With r2SCAN+rVV10, we obtain for Ni$_{3}$CuRhTa (R3m) a formation enthalpy of -0.25 eV per atom.
With SCAN+rVV10, we obtain for RuCoCu2Al6 (P3m1) (remark: doubtful: it includes the strain energy of another functional's geometry) a formation enthalpy of -0.48 eV per atom.
Calculations on an atomically thin sheet of Ta$_{2}$MnF$_{12}$ (P$\bar{1}$) (1-layer) with LDA (remark: doubtful: it includes the strain energy of another functional's geometry) yield a formation enthalpy of -3.31 eV per atom.
With TM, we obtain for PtAu2 (P-3m1) (remark: doubtful: it includes the strain energy of another functional's geometry) a formation enthalpy of 0.02 eV per atom.
With PET-MAD-S 1.6 (machine-learned potential), we obtain for CdCN2 (R-3m) a formation enthalpy of -0.07 eV per atom.
With HSE06, we obtain for Ca2NF (Fd-3m) a formation enthalpy of -2.06 eV per atom.
Calculations on Cd$_{3}$ZnPt$_{4}$Hf$_{4}$ (P$\bar{1}$) with GGA-PBEsol yield a formation enthalpy of -0.73 eV per atom.
Calculations on an atomically thin sheet of Sc$_{2}$CF$_{2}$ (P$\bar{3}$m1) (1-layer) with PET-MAD-S 1.6+D3(BJ) (machine-learned potential) yield a formation enthalpy of -2.69 eV per atom.
With r2SCAN+D3(BJ), we obtain for ScSbS3 (P21/m) a formation enthalpy of -1.30 eV per atom.
Calculations on an atomically thin sheet of Sb$_{6}$SeTe$_{8}$ (C2/m) (1-layer) with rVV10 yield a formation enthalpy of -0.05 eV per atom.
With r2SCAN+rVV10, we obtain for NiSi (C2/m) a formation enthalpy of -0.41 eV per atom. In experiments on NiSi (Pnma), the formation enthalpy is -85.9 kJ/mol.
With BEEF-vdW, we obtain for Mn2Fe2PdNi5 (Pmmm) a formation enthalpy of -0.05 eV per atom.
Calculations on Pt$_{3}$BaAs (Cmcm) with r2SCAN+SOC (remark: doubtful: it includes the strain energy of another functional's geometry) yield a formation enthalpy of -0.68 eV per atom.
With PET-MAD-S 1.6+D3(BJ) (machine-learned potential), we obtain for CsLi5Bi2 (P3m1) a formation enthalpy of -0.58 eV per atom.
Calculations on In8SiGe3O4 (C2) with GGA-PBEsol yield a formation enthalpy of -0.45 eV per atom.
Calculations on Pd$_{6}$Sc$_{3}$LuY$_{2}$ (Immm) with vdW-DF2 yield a formation enthalpy of -0.95 eV per atom.
Calculations on Y$_{6}$AsS$_{5}$ (C2/m) with PET-MAD-S 1.6 (machine-learned potential) yield a formation enthalpy of -2.24 eV per atom.
Calculations on MnSc2FeO6 (R-3) with r²SCAN (remark: not the ground state) yield a formation enthalpy of -2.75 eV per atom.
Calculations on Al$_{3}$BNP$_{3}$ (Cm) with GGA-PBEsol yield a formation enthalpy of -0.42 eV per atom.
With RPA@r2SCAN, we obtain for Ta2V3Mo (R-3m) a formation enthalpy of -0.15 eV per atom.
With HSE06, we obtain for MoWIr2Rh6Ni6 (I-42m) (remark: doubtful: the cell isn't fully relaxed) a formation enthalpy of -0.06 eV per atom.
With SevenNet-l3i5 (machine-learned potential), we obtain for Sn$_{2}$Ag$_{2}$SiGe$_{3}$Te$_{8}$ (C2/m) a formation enthalpy of -0.07 eV per atom.
With LDA, we obtain for an atomically thin sheet of BiSb$_{3}$S$_{2}$Te$_{4}$ (Pm) (1-layer) (remark: doubtful: it includes the strain energy of another functional's geometry) a formation enthalpy of -0.13 eV per atom.
With GGA-PBEsol, we obtain for In$_{3}$Tl$_{5}$C$_{6}$ (Pm) a formation enthalpy of 1.34 eV per atom.
With LDA, we obtain for ordered In$_{0.2}$Al$_{0.8}$N (I$\bar{4}$) (remark: doubtful: it includes the strain energy of another functional's geometry) a formation enthalpy of -1.36 eV per atom.
With HSE06, we obtain for GaPt$_{2}$Zr$_{2}$ (C2/c) (remark: doubtful: it includes the strain energy of another functional's geometry) a formation enthalpy of -1.08 eV per atom.
With HSE06, we obtain for Mg$_{12}$S$_{10}$TeSe (C2) a formation enthalpy of -1.50 eV per atom.
With r2SCAN+rVV10, we obtain for an atomically thin sheet of MoTaS$_{3}$Te (P2/m) (1-layer) a formation enthalpy of -0.86 eV per atom.
With HSE06, we obtain for Ga$_{2}$Au$_{8}$Sb (C2/m) a formation enthalpy of -0.04 eV per atom.
Calculations on Mg2Cd4Te3Se3 (P1) with r2SCAN+rVV10 (remark: doubtful: it includes the strain energy of another functional's geometry) yield a formation enthalpy of -0.81 eV per atom.
Calculations on SnZr$_{2}$ (P4/nmm) with MACE-MPA-0 (machine-learned potential) yield a formation enthalpy of -0.45 eV per atom.
Calculations on Co$_{6}$Mn$_{5}$Si (Immm) with HSE06 (remark: doubtful: it includes the strain energy of another functional's geometry) yield a formation enthalpy of -0.05 eV per atom.